| Compound | Space group | System | Method | Formation energy E_f of the most favorable swap defect between two different elements [eV] |
|---|---|---|---|---|
| Mn₃FeGe₂ | No. 38 | elements: metals | r²SCAN | -0.03 |
| tin telluride (SnTe) | No. 62 | - | r²SCAN+rVV10 | 2.02 |
| Fe₅Co₂ | No. 166 | - | r²SCAN | 0.02 |
| Cu2CdSiS4 | Pmn21 | - | r²SCAN | 0.43 |
| ScMnOs | No. 74 | - | r²SCAN | 0.56 |
| Ti₃Zn₃N | No. 227 | - | r²SCAN | 3.15 |
| CuAl₃P₂Se₂ | No. 115 | - | r²SCAN | 0.77 |
| Ca₃LaP₃ | No. 198 | - | r²SCAN | 0.07 |
| LiIr₄Al₃ | No. 229 | elements: metals | r²SCAN | -0.07 |
| TiIr₂ | No. 65 | elements: metals | r²SCAN | 1.42 |
| Mn₃Zn₅ | No. 65 | - | r²SCAN | 0.05 |
| manganese distannide (MnSn₂) | No. 140 | - | r²SCAN | 1.66 |